First-principles data

[r2SCAN+U+rVV10] CoFr2Cl5 (I4mm, no. 107): Co-projected spin moment magnitude from a calculation with spin-orbit coupling = 2.08 Bohr magnetons, total spin magnetic moment with spin-orbit coupling = 2.00 μB per formula unit